First-principles data

Crystal  System  Functional  Remark  Transition level above valence band of In0.5Ga0.5As (0/-1) [eV]
interstitial H near the interface of Al2O3 on As-terminated In0.5Ga0.5As(001)  9.2 Å into the In0.5Ga0.5As from interface 1, the upper As-terminated (001) face of In0.5Ga0.5As against Al2O3, bonded to 1 As + 1 In at charge +1, bonded to 1 Ga at charge -1  TASK  one site in one model; a metastable level in HSE06; its depth differs with its charge; the same calculation in HSE06 missed its lab check  0.20